First-principles data

| formula | symmetry | system | functional | remark | top zone-centre optical mode [1/cm] |
|---|---|---|---|---|---|
| UFe2P2 | P4/nmm | +1% biaxial strain in the (001) plane | GGA-PBEsol | without LO-TO splitting | 464 |
| CdHgSSe | No. 156 | (0001)-plane biaxial strain: -0.8% | MACE-MPA-0 (machine-learned potential) | without LO-TO splitting | 226 |
| LaYCu2Si2 | P-3m1 | - | SevenNet-0 (machine-learned potential) | without LO-TO splitting | 274 |
| Al2B6N5P3 | P3m1 | - | GGA-PBEsol | without LO-TO splitting | 1078 |
| Cs2UO4 (cesium uranate) | No. 139 | - | r²SCAN | without LO-TO splitting | 668 |
| YPdP | No. 187 | - | PET-OMat-S (machine-learned potential) | without LO-TO splitting | 303 |
| WRu8 | No. 139 | - | GFN1-xTB (tight binding) | without LO-TO splitting | 201 |
| rock-salt YSe | Fm-3m | - | DFT-LDA | without LO-TO splitting | 220 |
| NaScS2 | No. 166 | +3% uniaxial deformation along [11-20] | GGA-PBEsol | without LO-TO splitting | 331 |
| TiAgSi2 | No. 129 | - | PET-OMat-S (machine-learned potential) | without LO-TO splitting | 304 |
| La3Ru2Ga3 | C2/m | - | GGA-PBEsol | without LO-TO splitting | 256 |
| Cs2MgSi | No. 63 | - | PET-OMat-S (machine-learned potential) | without LO-TO splitting | 359 |